Simulation summary

Sb2Te3 (space group R-3c), +2% uniaxial strain along [1-100] by r2SCANh => E(ε) − E(0) -5.566 meV atom⁻¹, uniaxial stress (tension positive) -0.165 GPa
BaFePtP2 (space group F222), -4.5% uniaxial strain along [110] by GGA-PBEsol => lattice constant a 5.439 Å, b 5.312 Å, c 12.71 Å, density 8.142 g/cc, average nearest-neighbour interatomic distance 2.493 Å, distance from barium to the closest atom in its first coordination shell 3.253 Å
LaPd3B (space group Pm-3m) by HSE06 => ΔEf -0.68 eV per atom
Co2NiAg3 (space group P3m1) by r²SCAN => N(E) within ~0.2 eV of EF 0.739 states/eV per atom, spin polarization P close to the Fermi level -62.55 %, max. atomic spin moment ms 2.021 μ_B
Zn5HgS4Se2 (space group P3m1) by Stillinger-Weber (force field) => lowest zone-centre optic mode frequency (negative when imaginary) 37.09 cm⁻¹
SOCl2 (space group P21/c), at 4 GPa by GGA-PBEsol => calculated band gap 3.51 eV
C4H9N5 (space group C2/c) by r2SCAN+D3(BJ) => calculated smallest valence-to-conduction band gap at the same k-point 5.635 eV
Sr4Au6AlGa (space group Fmm2) by r²SCAN => ΔEf -0.75 eV per atom
Lu2Nb2O7 (space group Fd-3m) by MACE-MPA-0 (machine-learned potential) => volume 12.2 Å³ per atom
MgBePbSiAs4 (space group C2) by HSE06 => calculated smallest valence-to-conduction band gap at the same k-point 0.759 eV
TaPt4Al5 (space group P4/mmm) by HSE06 => calculated band gap 0.00 eV
MoZn12 (space group Im-3) by HSE06 => calculated band gap 0.00 eV
Bi4SiSe8 (space group F-43m) by GGA-PBEsol => ΔEf -0.33 eV per atom
Mn3Fe2Co (space group Pm) by PBEsol+DMFT => maximum dynamically screened moment of a d shell in the paramagnetic state 1.616 μ_B, largest equal-time local magnetic moment of any d shell 2.515 μ_B
SnV2S5Te (space group P3m1), +1.5% biaxial strain in the (0001) plane, other dimensions held by HSE06+D3(BJ) => N(E) within ~0.2 eV of EF 0.063 states/eV per atom, spin polarization P close to the Fermi level 82.54 %, max. atomic spin moment ms 1.405 μ_B
HfTa2NbC3 (space group R3m) by PET-OMat-S (machine-learned potential) => GH 103.6 GPa, Hill Young's modulus EH 270.4 GPa, elastic tensor component C11 435.4 GPa, elastic tensor component C12 134.9 GPa, elastic tensor component C13 136.9 GPa, elastic tensor component C33 396.2 GPa